Simulation summary

DFT-LDA run on Ge3Si3N8 [#146], (0001) in-plane biaxial strain of +1.6% finished: lattice constant a = 9.491 Å, lattice constant c = 5.690 Å, density = 4.649 g/cm³, mean distance to the nearest neighbour = 1.772 Å, shortest distance from Si to its first shell of neighbours = 1.736 Å, longest distance from Si to its first shell of neighbours = 1.804 Å
DFT (PBEsol) run on cubic perovskite BiAlO3 [#221], at a pressure of 6 GPa finished: lattice constant a = 3.720 Å, density = 9.163 g/cm³, mean distance to the nearest neighbour = 2.014 Å, shortest distance from Bi to its first shell of neighbours = 2.630 Å, longest distance from Bi to its first shell of neighbours = 2.630 Å, change in volume = -2.719 % [expt.: BiAlO3 (perovskite, R3c) at ambient pressure: density 8.201 g/cm³ (from unit-cell volume)]
DFT (PBEsol) run on CoNiB [#46] finished: lattice constant a = 4.159 Å, lattice constant b = 4.917 Å, lattice constant c = 4.922 Å, density = 8.477 g/cm³, mean distance to the nearest neighbour = 2.092 Å
DFT (PBEsol) run on Cu6Ir3Pt [#187], at a pressure of 6 GPa finished: lattice constant a = 2.631 Å, lattice constant c = 21.03 Å, density = 15.19 g/cm³, mean distance to the nearest neighbour = 2.541 Å, shortest distance from Cu to its first shell of neighbours = 2.490 Å, longest distance from Cu to its first shell of neighbours = 2.631 Å